First-principles data

Crystal	Space group	System	Functional	Remark	Hall carrier concentration nH at 295 K (from the magnitude of the mean RH) [×10²² cm⁻³]	Hall mobility per nm of mean free path at 295 K [cm²/Vs]
ε-HfH2	I4/mmm	r2SCAN structure	r²SCAN + Boltzmann transport with a constant mean free path	this method missed its lab check; the bands' parts of the mean Hall coefficient nearly cancel, so unequal scattering could change even its sign	1.60	2.09
ThSi2-type YSi2	I4_1/amd	r2SCAN structure	r²SCAN+SOC + Boltzmann transport with a constant mean free path	the same calculation in r2SCAN missed its lab check	2.97	1.70